Simulation summary

## CdZn7O8 (P3m1)
DFT-PBEsol results
remark: without LO-TO splitting
highest phonon wavenumber at q = 0 (without LO–TO splitting): 561 cm⁻¹

## ordered WSi0.5Ge1.5 (C2)
DFT-PBEsol results
lowest optical phonon frequency at Γ (imaginary shown as negative): 109.0 cm⁻¹

## MoCu (P63/mmc)
r2SCAN+SOC results
DOS near EF (about ±0.2 eV): 1.127 states/eV per atom
average Fermi velocity: 2.635 10⁵ m/s

## Na2CdS2 (P3m1)
PET-OMAD-S (machine-learned potential) results
B0: 33 GPa

## α-titanium
MEAM (force field) results
lowest optical phonon frequency at Γ (imaginary shown as negative): 170.4 cm⁻¹

## Ti4Pt4SnSi3 (I-42m)
DFT-r2SCAN results
remark: without LO-TO splitting
highest phonon wavenumber at q = 0 (without LO–TO splitting): 360 cm⁻¹

## NbPt2 (Immm), ε_[010] = +3%, uniaxial
CHGNet 0.3.0 (machine-learned potential) results
energy relative to the unstrained structure: 0.632 meV/atom
uniaxial stress (+ tensile, − compressive): 0.549 GPa

## potassium selenate (I4/mmm)
DFT-PBEsol results
elastic tensor component C44: 16.43 GPa
isotropic Poisson ratio (VRH): 0.233
longitudinal sound speed in the polycrystalline material: 5.151 km/s
isotropic aggregate VS: 3.038 km/s
θD from the mean sound velocity: 419.9 K